Calculated properties

tetragonal AlGeMn6(112) surface (#123) by r2SCAN meta-GGA (remark: on (112), next to Mn) → dissociation barrier of adsorbed H2 (r2SCAN) 0.04 eV, E_ads(dissociated H2, adjacent fragments, r2SCAN) -1.30 eV, energy of the H2 dissociation transition state with the r2SCAN functional -0.03 eV
hexagonal Ho2In(11-20) surface (#194) by r2SCAN meta-GGA (remark: on (11−20), next to Ho) → dissociation barrier of adsorbed H2 (r2SCAN) 0.07 eV, E_ads(dissociated H2, adjacent fragments, r2SCAN) -1.58 eV, energy of the H2 dissociation transition state with the r2SCAN functional -0.14 eV
tetragonal FeMn6N2Sn(100) surface (#123) by r2SCAN meta-GGA (remark: on the Mn2FeSn side of (100), next to Fe) → dissociation barrier of adsorbed H2 (r2SCAN) 0.03 eV, energy of the H2 dissociation transition state with the r2SCAN functional -0.17 eV
tetragonal Ga5PtTm(112) surface (#123) by r2SCAN meta-GGA (remark: on (112), next to Pt) → dissociation barrier of adsorbed H2 (r2SCAN) 0.43 eV, E_ads(dissociated H2, adjacent fragments, r2SCAN) -0.23 eV, energy of the H2 dissociation transition state with the r2SCAN functional 0.17 eV
orthorhombic Hf3OZr6(061) surface (#36) by r2SCAN meta-GGA (remark: on the Hf3Zr6O side of (061), next to Zr) → dissociation barrier of adsorbed H2 (r2SCAN) 0.09 eV, E_ads(dissociated H2, adjacent fragments, r2SCAN) -2.19 eV, energy of the H2 dissociation transition state with the r2SCAN functional -0.46 eV
FeTaO4 (I41md), (110) surface by r2SCAN meta-GGA (remark: on (110), next to O and Ta) → dissociation barrier of adsorbed H2 (r2SCAN) 0.87 eV, r2SCAN activation energy for H2 dissociation from the gas phase 0.68 eV, energy of the H2 dissociation transition state with the r2SCAN functional 0.68 eV
Zr3Cu4Si2 (P-62m), (11-21) surface by r2SCAN meta-GGA (remark: on the Cu side of (11−21), next to Zr) → dissociation barrier of adsorbed H2 (r2SCAN) 0.05 eV, energy of the H2 dissociation transition state with the r2SCAN functional -0.41 eV
orthorhombic HfN3Y2(010) surface (#71) by r2SCAN meta-GGA (remark: on (010), next to N and Y) → dissociation barrier of adsorbed H2 (r2SCAN) 0.37 eV, r2SCAN activation energy for H2 dissociation from the gas phase 0.261 eV, E_ads(dissociated H2, adjacent fragments, r2SCAN) -0.10 eV, energy of the H2 dissociation transition state with the r2SCAN functional 0.26 eV
NiAs-type SbTi(10-10) surface (#194) by r2SCAN meta-GGA (remark: on (10−10), next to Ti) → dissociation barrier of adsorbed H2 (r2SCAN) 0.07 eV, E_ads(dissociated H2, adjacent fragments, r2SCAN) -0.43 eV, energy of the H2 dissociation transition state with the r2SCAN functional -0.31 eV
LuNiO3 (Pnma), (11-3) surface by r2SCAN meta-GGA (remark: on (11−3), next to Lu and O) → dissociation barrier of adsorbed H2 (r2SCAN) 0.27 eV, r2SCAN activation energy for H2 dissociation from the gas phase 0.076 eV, energy of the H2 dissociation transition state with the r2SCAN functional 0.08 eV
orthorhombic Bi2Ca2Zn(010) surface (#36) by r2SCAN meta-GGA (remark: on (010), next to Bi and Ca) → dissociation barrier of adsorbed H2 (r2SCAN) 0.72 eV, r2SCAN activation energy for H2 dissociation from the gas phase 0.602 eV, E_ads(dissociated H2, adjacent fragments, r2SCAN) 0.17 eV, energy of the H2 dissociation transition state with the r2SCAN functional 0.60 eV
orthorhombic C3Nb2Zr(010) surface (#71) by r2SCAN meta-GGA (remark: on (010), next to C and Zr) → dissociation barrier of adsorbed H2 (r2SCAN) 0.71 eV, r2SCAN activation energy for H2 dissociation from the gas phase 0.55 eV, E_ads(dissociated H2, adjacent fragments, r2SCAN) 0.43 eV, energy of the H2 dissociation transition state with the r2SCAN functional 0.55 eV